Calculated properties

With WC, we obtain for K<sub>2</sub>SnHfSe<sub>4</sub> (space group Imma, no. 74) (remark: doubtful: it includes the strain energy of another functional's geometry) an energy relative to the P2/m order with 46% unlike pairs of 16.60 meV/atom.
Calculations on Tl<sub>2</sub>YBiS<sub>4</sub> (space group Cmmm, no. 65) (P2/m order with 62% unlike pairs) with DFT (r2SCAN) (remark: doubtful: it includes the strain energy of another functional's geometry) yield an energy relative to the P2/m order with 46% unlike pairs of 316.7 meV/atom.
Calculations on Na<sub>2</sub>TlInBr<sub>4</sub> (space group P2/m, no. 10) (P2/m order with 62% unlike pairs) with hybrid DFT (HSE06) (remark: doubtful: it includes the strain energy of another functional's geometry) yield an energy relative to the P2/m order with 46% unlike pairs of 35.86 meV/atom.
With hybrid DFT (HSE06), we obtain for Y<sub>4</sub>SnPTe<sub>2</sub> (space group Imma, no. 74) (C2/m order with 62% unlike pairs) (remark: doubtful: it includes the strain energy of another functional's geometry) an energy relative to the P2/m order with 46% unlike pairs of 75.22 meV/atom.
Calculations on Sc<sub>4</sub>PAsBi<sub>2</sub> (space group Cmmm, no. 65) (P2/m order with 62% unlike pairs) with DFT-PBEsol yield an energy relative to the P2/m order with 46% unlike pairs of 119.2 meV/atom.